Calculated properties

Crystal	Symmetry	System	Method	Remark	Result
Ca₂RuH₆	Fm3̄m	-	PBEsol+DMFT	-	largest screened d-shell local moment in the paramagnetic phase 0.014 μB; maximum equal-time d-shell moment 1.193 μB
V₂WMoS₈	P6̄m2	-	PBEsol+DMFT	-	largest screened d-shell local moment in the paramagnetic phase 0.481 μB; maximum equal-time d-shell moment 1.810 μB
tetragonal SRO	I4/mcm	-	PBEsol+DMFT	-	largest screened d-shell local moment in the paramagnetic phase 1.203 μB; maximum equal-time d-shell moment 1.845 μB
ruthenium	R3̄m	-	PBEsol+DMFT	-	largest screened d-shell local moment in the paramagnetic phase 0.105 μB; maximum equal-time d-shell moment 1.593 μB; quasiparticle mass enhancement 1.190
ScNbSi	P4/nmm	-	PBEsol+DMFT	-	largest screened d-shell local moment in the paramagnetic phase 0.103 μB; maximum equal-time d-shell moment 1.722 μB; quasiparticle mass enhancement 1.035
TiW₂NbO₈	Imm2	(010) slab, 6.9 Å slab	PBEsol+DMFT	-	largest screened d-shell local moment in the paramagnetic phase 0.179 μB; maximum equal-time d-shell moment 1.445 μB; quasiparticle mass enhancement 1.056
NbMnAu2	P4/mmm	neutral H interstitial, 32-atom cell	PBEsol+DMFT	-	largest screened d-shell local moment in the paramagnetic phase 3.695 μB; maximum equal-time d-shell moment 3.806 μB
Ba₃Fe₃Si₂TaO₁₄	P321	neutral iron vacancy, periodic cell with 46 atoms	PBEsol+DMFT	not the ground state	largest screened d-shell local moment in the paramagnetic phase 4.700 μB; maximum equal-time d-shell moment 4.728 μB
RuFe₂Ga	F4̄3m	-	PBEsol+DMFT	-	largest screened d-shell local moment in the paramagnetic phase 2.488 μB; maximum equal-time d-shell moment 2.734 μB
Pd2NiAu	R-3m	-	PBEsol+DMFT	-	largest screened d-shell local moment in the paramagnetic phase 0.876 μB; maximum equal-time d-shell moment 1.056 μB
NiBiTe	P3m1	phosphorus substituting for bismuth, 1 in every 9 substituted	PBEsol+DMFT	-	largest screened d-shell local moment in the paramagnetic phase 0.051 μB; maximum equal-time d-shell moment 0.985 μB
Ti₃InN	Cmmm	boron substituting for nitrogen, 1 in every 6 substituted	PBEsol+DMFT	-	largest screened d-shell local moment in the paramagnetic phase 0.177 μB; maximum equal-time d-shell moment 1.606 μB